Simulation summary

| compound | space group | system | method | remark | result |
|---|---|---|---|---|---|
| AlSnCsF6 | P1 | - | r2SCAN | doubtful | B0 24 GPa |
| GaCs3F6 | P-1 | - | r2SCAN | - | Debye temperature from elastic wave velocities 134.9 K |
| GaScAg2SSe3 | P1 | - | HSE06 | - | highest phonon frequency at q = 0 for the cell used in the calculation 348.3 cm⁻¹; formation energy referenced to the C2 phases of Ag2Ga2SSe3 and Ag2Sc2SSe3 7.491 meV/atom |
| Al2YSc2N5 | R3m | +1.5% isotropic strain within the (0001) plane | LDA | - | average volume per atom 10.7 Å^3/atom |
| Pt2Mo | Immm | - | HSE06 | without LO-TO splitting | maximum zone-center phonon frequency (no LO-TO splitting) 188 cm⁻¹ |
| Ga3InTe2S2 | P3m1 | strained +2.25% in shear between [1-100] and [11-20] | PET-MAD-S 1.6+D3(BJ) (machine-learned potential) | - | energy difference ΔE with respect to the unstrained lattice 1.014 meV/atom; τ 0.579 GPa |
| In5PtCa | P4/mmm | - | HSE06 | - | calculated E_gap 0.00 eV |
| Bi2SnZnK2 | P3m1 | - | PBEsol | doubtful: the cell is unstable against strain in DFT | second-order elastic constant C11 44.63 GPa; second-order elastic constant C12 19.48 GPa; second-order elastic constant C13 8.01 GPa; second-order elastic constant C33 28.55 GPa; second-order elastic constant C44 -17.66 GPa |